{"compound": "hydroxylated α-cristobalite SiO2(101) (single silanols, 4.9 OH/nm²)", "system": "band of the antisymmetric deformation of CH3 bonded to C (4 modes per cell) at the reacting site after the step O-H* + Hf(MeCp)2Me(OMe) → O-Hf(MeCp)2Me* + MeOH, cell covering 1.6 square nanometres", "method": "r2SCAN+rVV10", "remark": "such values missed their lab check in r2SCAN+rVV10; the product may have lower forms", "intensity-weighted band centre (harmonic) [cm-1]": 1489, "harmonic frequency of the deuterated isotopologue (D replacing H) [cm-1]": 1062}
{"compound": "otherwise H-covered Si(110)", "system": "band of the symmetric Si-Cl stretch of Cl bonded to Si (mixed with the motion of the slab's own bonds; Si-Si stretch of Si bonded to three Cl and Si; the lower in wavenumber of 2 such; one mode per cell) at the reacting site after the step SiCl4(g) → SiCl3* + Cl* (at two bonded surface atoms (bare Si and bare Si)), 1.3 nm² cell", "method": "rev-vdW-DF2", "remark": "the product may have lower forms; less sure, as it couples to atoms that were held", "harmonic vibrational frequency [cm-1]": 368}
{"compound": "hydroxylated monoclinic HfO2(-111), with 2.3 terminal OH and 2.3 bridging OH per nm²", "system": "band of the Mo-C stretch of C bonded to Mo and O (the higher in wavenumber of 2 such; one mode per cell) at the reacting site after the step Mo(CO)6 → Mo(CO)5* + CO, 1.3 nm² cell", "method": "PBEsol", "remark": "such values missed their lab check in r2SCAN+rVV10; the product may have lower forms", "harmonic vibrational frequency [cm-1]": 490}
{"compound": "amorphous InGaZnO4 surface model (OH coverage = 6.9 nm⁻²)", "system": "band of the bend of OH bonded to two Zn (the lower in wavenumber of 2 such; one mode per cell) at the reacting site before the step O-H* + Si(OEt)4 → O-Si(OEt)3* + EtOH, cell covering 1.2 square nanometres", "method": "rev-vdW-DF2", "remark": "such values missed their lab check in r2SCAN+rVV10; one small patch, and a learned potential made the glass; less sure, as it couples to atoms that were held", "harmonic vibrational frequency [cm-1]": 562}
{"compound": "(0001) face of beta-Si3N4 carrying 6.0 NH2 sites and 6.0 NH sites per nm²", "system": "band of the rock of CH3 bonded to C (mixed with the C-C stretch of CH3 bonded to C; 2 modes per cell) at the reacting site after the step N-H* + Ru(EtCp)(dmpd) → N-Ru(EtCp)* + Hdmpd (dmpd = 2,4-dimethylpentadienyl), cell covering 1.5 square nanometres", "method": "rev-vdW-DF2", "remark": "such values missed their lab check in r2SCAN+rVV10; the product may have lower forms", "intensity-weighted band centre (harmonic) [cm-1]": 1044}
{"compound": "β-Ga2O3", "space_group": "C2/m", "system": "S on O's site next to interstitial O, charge 0, at a 3-fold site of O, Cs symmetry, local vibrational mode: the only one, shared by the defect's O and S", "method": "HSE06 at r2SCAN's lattice", "remark": "its lab check passed, but had no case like this", "harmonic frequency [cm-1]": 1067}
{"compound": "Mo(110) with no preadsorbed species", "system": "band of the symmetric C-H stretch of CH3 bonded to Ga (one mode per cell) at the reacting site after the step GaMe3 → GaMe2* + Me*, cell covering 1.1 square nanometres", "method": "rev-vdW-DF2", "remark": "such values missed their lab check in r2SCAN+rVV10; the product may have lower forms", "harmonic vibrational frequency [cm-1]": 2936}
{"compound": "Ru(0001) with no preadsorbed species", "system": "band of the twist of CH2 bonded to C and three Ru (one mode per cell) at the reacting site before the step ZnEt* → Zn* + Et* (earlier: ZnEt2 dissociates at its bond to Et), cell covering 1.0 square nanometres", "method": "r2SCAN+rVV10", "remark": "such values missed their lab check in r2SCAN+rVV10", "harmonic vibrational frequency [cm-1]": 1356, "harmonic frequency of the deuterated isotopologue (D replacing H) [cm-1]": 1002}